Computed values

PrBr2 (space group R3m, rhombohedral) by r2SCAN+rVV10 => nearest neighbours (Pr–Br) 3.01 Å
BiEuSr2Na3P2 (space group Amm2, orthorhombic) by r2SCAN+rVV10 => hole mass (along a) 2.9 m_e
VZrB2 (space group Amm2, orthorhombic) by DFT-r2SCAN => reflectance (450 nm) 47 %, reflectance (550 nm) 49 %, reflectance (633 nm) 52 %, reflectance (650 nm) 53 %
IrFrO3 (space group P63/mmc, hexagonal) by DFT-r2SCAN => volume 19 Å³ per atom
BiCoO5P (space group P21/c, monoclinic) by r2SCAN+U => largest spin moment within a sphere 2.61 μB, best other order less best altermagnet -1.7 meV per magnetic atom
SnAc2Br8 (space group C2/m, monoclinic) by r2SCAN+rVV10 => electrons per atom (filled shells, Br 4p) 5.3, band centre from the valence band top (filled shells, Br 4p) -2.24 eV
Bi4Au3Ce3 (space group I-43d, cubic) by r2SCAN+rVV10 => field gradient Vzz (Bi) -47.1 ×10²¹ V/m², field gradient's asymmetry (Bi) 0.00, quadrupole coupling size (Bi) 481 MHz, highest NQR line (Bi) 80.1 MHz
HfTiRuIr (space group F-43m) by DFT-r2SCAN => absorption of a small sphere in water (400 to 700 nm) 9.3 μm²/μm³, absorption of a small sphere in water (700 to 1350 nm) 6.8 μm²/μm³
VCeNa2Cl8 (space group P2/m, monoclinic) by r2SCAN+U+rVV10 => computed band gap 0.1 eV
Li2YbVF8 (space group I-4) by DFT-HSE06 => computed band gap 4.2 eV
YPd2B2C (space group I4/mmm) by DFT-r2SCAN (remark: metallic, and in good metals electrons carry most of the heat) => electronic thermal conductivity by Wiedemann Franz at 300 K (PBEsol) 14 W/(m K), bulk over shear modulus 2.80, longitudinal sound speed 6.08 km/s, transverse sound speed 2.99 km/s, mean sound speed 3.36 km/s, Debye temperature 429 K, minimum lattice thermal conductivity 1.2 W/(m K)
C6H8MnO4S2 (space group P21212, orthorhombic) by r2SCAN+rVV10 => Curie Weiss temperature -14 K